Computed values

r2SCAN gives ordered Hf0.5Zr0.5N in P-6m2, #187 a directionally averaged resistivity–mean free path product of 14.12 10⁻¹⁶ Ω m², a ρ_0λ within the basal plane of 28.98 10⁻¹⁶ Ω m², a c-axis resistivity–mean free path product of 6.974 10⁻¹⁶ Ω m², a Poisson's ratio from the Hill-averaged bulk and shear moduli of 0.251, a v_L (polycrystal) of 6.779 km/s and a transverse sound velocity v_t of the polycrystalline aggregate of 3.910 km/s.
r2SCAN gives C2HfNb in P4/mmm, #123 (m/n superlattice, m = 1, n = 1) a directionally averaged resistivity–mean free path product of 10.12 10⁻¹⁶ Ω m², a ρ_0λ within the basal plane of 10.84 10⁻¹⁶ Ω m², a c-axis resistivity–mean free path product of 8.935 10⁻¹⁶ Ω m², a Poisson's ratio from the Hill-averaged bulk and shear moduli of 0.198, a v_L (polycrystal) of 7.338 km/s and a transverse sound velocity v_t of the polycrystalline aggregate of 4.504 km/s.
PBEsol gives C2MoSi in R3m, #160 a directionally averaged resistivity–mean free path product of 18.95 10⁻¹⁶ Ω m², a ρ_0λ within the basal plane of 15.18 10⁻¹⁶ Ω m², a c-axis resistivity–mean free path product of 37.68 10⁻¹⁶ Ω m², a Poisson's ratio from the Hill-averaged bulk and shear moduli of 0.308, a v_L (polycrystal) of 8.137 km/s and a transverse sound velocity v_t of the polycrystalline aggregate of 4.285 km/s.
PBEsol predicts that Ag2CuRu in P3m1 (on the lattice of Ag2CuAl) has a directionally averaged resistivity–mean free path product of 9.138 10⁻¹⁶ Ω m², a ρ_0λ within the basal plane of 8.219 10⁻¹⁶ Ω m² and a c-axis resistivity–mean free path product of 11.77 10⁻¹⁶ Ω m².